With DFT (r2SCAN), we obtain for Zr3N4 [P63/m] a theoretical band gap of 1.72 eV. Measurements on Zr3N4 (cubic Th3P4 type, I-43d) find a band gap of 1.6 eV (direct; spectroscopy combined with theory, soft X-ray spectroscopy).

With HSEsol, we obtain for a neutral O vacancy in BaLaAlHfO6 [F-43m] a change in net magnetic moment per vacancy of 0.00 Bohr magnetons.

Calculations on SrPtO3 [R-3] with DFT (r2SCAN) yield a shear modulus of 36 GPa and a Young's modulus of 100 GPa.

With DFT (r2SCAN), we obtain for Cu3In [P63/mmc] a cell volume per atom of 13.8 A^3/atom.

Calculations on the (001) face of ordered TiGe0.5Si1.5 [C2] with DFT (r2SCAN) yield a surface energy σ of 1.92 J/m^2.

With the study of a defect (r2SCAN, against HSE06's band edges), we obtain for As on Se's site in RbGaSe2 [C2/c] a defect formation energy at mid-gap under the most favorable growth conditions of 0.98 eV and an acceptor PL peak energy of 0.96 eV.

Calculations on AgBe6Au11O24 [C2/m] with r2SCAN+rVV10 yield a formation energy of -0.99 eV per atom.

With DFT (r2SCAN), we obtain for Y2CoCuGa2 [Pmc2_1] a cell volume per atom of 18.6 A^3/atom.